Simulation summary

| formula | space group | case | functional | remark | formation energy [eV] |
|---|---|---|---|---|---|
| Ta2Nb2W7Mo | P3m1 | neutral W vacancy (next to 4 Ta and 4 W), 36-atom cell, from the pure elements | DFT-PBEsol | - | 4.11 |
| rhombohedral NaBe4As3 | R-3m | neutral O interstitial defect, 32-atom cell, from the pure elements | MACE-MPA-0 (machine-learned potential) | - | -2.31 |
| rhombohedral Ni2Se3 | R-3c | neutral Ni vacancy defect, 30-atom cell, Ni-rich | hybrid DFT (HSE06) | doubtful: it includes the strain energy of another functional's geometry | 1.44 |
| rhombohedral Rb3NbSe3Te | R3m | neutral native Rb interstitial, 32-atom cell, from the pure elements | DFT-PBEsol | - | 0.37 |
| triclinic ordered Ge2.5Si1.5C3 | P1 | neutral native Ge interstitial, 28-atom cell, from the pure elements | PBEsol+D3(BJ) | doubtful: it includes the strain energy of another functional's geometry | 3.49 |
| monoclinic Mg3S2Se | Cc | neutral Se-on-S antisite defect (site 2 of 2), 72-atom cell, from the pure elements | DFT-PBEsol | - | 0.44 |
| hexagonal CaCu2Ga3 | P6/mmm | neutral Ca vacancy defect, 36-atom cell, from the pure elements | DFT-PBEsol | - | 3.07 |
| CaY3Ag4 | P4/mmm | neutral C interstitial, 32-atom cell, from the pure elements | DFT (r2SCAN) | - | 0.59 |